[PBEsol + transition-state theory with r2SCAN vibrations] Al2Sc (Fd-3m), interstitial Al (remark: the same calculation in r2SCAN missed its lab check on diffusion in compounds; a lower path may exist): log10 of the defect's own diffusion coefficient in cm²/s at 300 °C = -3.0
[PBEsol + transition-state theory with r2SCAN vibrations] Al vacancy on Al-terminated fluorite AuAl2(111), most stable bulk-truncated termination (remark: the same calculation in r2SCAN missed its lab check on pure metals' adatoms; this ideal face wouldn't be stable in equilibrium): log10 of the defect's own diffusion coefficient in cm²/s at 300 °C = -9.1, log10 of the surface mass-transport diffusivity δD in cm³/s at 100 °C (stoichiometric crystal) = -27.5, log10 of the surface mass-transport diffusivity δD in cm³/s at 300 °C (stoichiometric crystal) = -21.2, log10 of the surface mass-transport diffusivity δD in cm³/s at 400 °C (stoichiometric crystal) = -19.4
[RPBE + transition-state theory with r2SCAN vibrations] silicon vacancy on the (001)-oriented surface of C49-structured HfSi2 terminated by both Hf and Si atoms, ideal bulk termination (remark: the same calculation in r2SCAN missed its lab check on pure metals' adatoms; this ideal face wouldn't be stable in equilibrium): log10 of the defect's own diffusion coefficient in cm²/s at 300 °C (along [100]) = -10.1, log10 of the surface mass-transport diffusivity δD in cm³/s at 100 °C (along [100], stoichiometric crystal) = -34.8, log10 of the surface mass-transport diffusivity δD in cm³/s at 300 °C (along [100], stoichiometric crystal) = -26.1, log10 of the surface mass-transport diffusivity δD in cm³/s at 400 °C (along [100], stoichiometric crystal) = -23.7
[PBEsol + transition-state theory with r2SCAN vibrations] copper adatom on the aluminum/copper-terminated (20-1) face of CuAl (C2/m), ideal cut, cell with β = 125° (remark: the same calculation in r2SCAN missed its lab check on pure metals' adatoms; a lower form of the defect may exist; another, rearranged cut of this plane is lower; this ideal face wouldn't be stable in equilibrium): log10 of the defect's own diffusion coefficient in cm²/s at 300 °C (along [0-10]) = -11.4, log10 of the surface mass-transport diffusivity δD in cm³/s at 100 °C (along [0-10], stoichiometric crystal) = -27.7, log10 of the surface mass-transport diffusivity δD in cm³/s at 300 °C (along [0-10], stoichiometric crystal) = -21.5, log10 of the surface mass-transport diffusivity δD in cm³/s at 400 °C (along [0-10], stoichiometric crystal) = -19.8
[PBEsol + transition-state theory with r2SCAN vibrations] intermetallic Al8Mo3 (C2/m), native Al interstitial (Al_i), β = 101° (remark: the same calculation in r2SCAN missed its lab check on diffusion in compounds): log10 of the defect's own diffusion coefficient in cm²/s at 300 °C (along a) = -12.8
[PBEsol + transition-state theory with r2SCAN vibrations] ScSi (Cmcm), Si vacancy (remark: the same calculation in r2SCAN missed its lab check on diffusion in compounds; a lower path may exist): log10 of the defect's own diffusion coefficient in cm²/s at 300 °C (along b) = -35.2
[RPBE + transition-state theory with r2SCAN vibrations] palladium silicide (PdSi) (Pnma), Si-site vacancy (VSi) (remark: the same calculation in r2SCAN missed its lab check on diffusion in compounds): log10 of the defect's own diffusion coefficient in cm²/s at 300 °C (along b) = -9.1
[PBEsol + transition-state theory with r2SCAN vibrations] Rh monovacancy on the Si termination of MnP-type RhSi(001), most stable bulk-truncated termination (remark: the same calculation in r2SCAN missed its lab check on pure metals' adatoms; a lower path may exist; may depend on the cell's size; this ideal face wouldn't be stable in equilibrium): log10 of the defect's own diffusion coefficient in cm²/s at 300 °C (across [010]) = -12.1
[PBEsol + transition-state theory with r2SCAN vibrations] Y adatom on Al-terminated D019 Al3Y(10-11), most stable bulk-truncated termination (remark: the same calculation in r2SCAN missed its lab check on pure metals' adatoms; its lowest form is Y on Al's site plus Al adatom; this ideal face wouldn't be stable in equilibrium): log10 of the defect's own diffusion coefficient in cm²/s at 300 °C (along [010]) = -7.8, log10 of the surface mass-transport diffusivity δD in cm³/s at 100 °C (along [010], stoichiometric crystal) = -34.4, log10 of the surface mass-transport diffusivity δD in cm³/s at 300 °C (along [010], stoichiometric crystal) = -25.3, log10 of the surface mass-transport diffusivity δD in cm³/s at 400 °C (along [010], stoichiometric crystal) = -22.8
[RPBE + transition-state theory with r2SCAN vibrations] the Al vacancy on Al-terminated CsCl-type RuAl(100), ideal cut, lowest-energy termination (remark: the same calculation in r2SCAN missed its lab check on pure metals' adatoms; uses lower magnetic states in which it wasn't relaxed): log10 of the defect's own diffusion coefficient in cm²/s at 300 °C = -13.6, log10 of the surface mass-transport diffusivity δD in cm³/s at 100 °C (stoichiometric crystal) = -42.1, log10 of the surface mass-transport diffusivity δD in cm³/s at 300 °C (stoichiometric crystal) = -30.3, log10 of the surface mass-transport diffusivity δD in cm³/s at 400 °C (stoichiometric crystal) = -27.0
[RPBE + transition-state theory with r2SCAN vibrations] zirconium silicide (Zr2Si) (I4/mcm), native Si interstitial (Si_i) (remark: the same calculation in r2SCAN missed its lab check on diffusion in compounds): log10 of the defect's own diffusion coefficient in cm²/s at 300 °C (along c) = -6.3
[RPBE + transition-state theory with r2SCAN vibrations] Pt adatom on Al/Pt-terminated fluorite PtAl2(110), ideal bulk termination (remark: the same calculation in r2SCAN missed its lab check on pure metals' adatoms; this ideal face wouldn't be stable in equilibrium): log10 of the defect's own diffusion coefficient in cm²/s at 300 °C (along [-110]) = -16.9
[RPBE + transition-state theory with r2SCAN vibrations] Si adatom on Si/Ti-terminated C54 TiSi2(100), ideal cut, with a the shortest axis and c the longest (remark: the same calculation in r2SCAN missed its lab check on pure metals' adatoms; a lower path may exist; this ideal face wouldn't be stable in equilibrium; the path runs obliquely to this direction): log10 of the defect's own diffusion coefficient in cm²/s at 300 °C (along [0-11]) = -11.7
[PBEsol + transition-state theory with r2SCAN vibrations] single Rh vacancy at the mixed Al/Rh-terminated RhAl(110) surface (CsCl type), ideal bulk termination (remark: the same calculation in r2SCAN missed its lab check on pure metals' adatoms): log10 of the defect's own diffusion coefficient in cm²/s at 300 °C (across [001]) = -26.0, log10 of the surface mass-transport diffusivity δD in cm³/s at 100 °C (across [001], stoichiometric crystal) = -61.0, log10 of the surface mass-transport diffusivity δD in cm³/s at 300 °C (across [001], stoichiometric crystal) = -43.0, log10 of the surface mass-transport diffusivity δD in cm³/s at 400 °C (across [001], stoichiometric crystal) = -38.0
[PBEsol + transition-state theory with r2SCAN vibrations] hafnium silicide (HfSi) (Pnma), native Si interstitial (Si_i) (remark: the same calculation in r2SCAN missed its lab check on diffusion in compounds): log10 of the defect's own diffusion coefficient in cm²/s at 300 °C (along b) = -16.6
[PBEsol + transition-state theory with r2SCAN vibrations] intermetallic Al2Ti (Cmmm), Ti-site vacancy (VTi), in the setting with a < b (remark: the same calculation in r2SCAN missed its lab check on diffusion in compounds): log10 of the defect's own diffusion coefficient in cm²/s at 300 °C (along a) = -22.0